Simulation summary

## tungsten arsenide WAs2 [Pa-3]
PET-MAD-S 1.6 (machine-learned potential) results
compression modulus: 150 GPa

## Sc2Cu [I4/mmm]
DFT (PBEsol) results
compression modulus: 74 GPa